ScPdIn$_2$(001) (space group Cmcm), slab thickness = 14.5 Å
functional: HSE
calculated band gap: 0.00 eV